{"compound": "carbon diselenide", "space_group": "Pbcn", "method": "r2SCAN+rVV10", "remark": "doubtful: it includes the strain energy of another functional's geometry", "energy relative to the P42/mnm structure [meV/atom]": -12.36}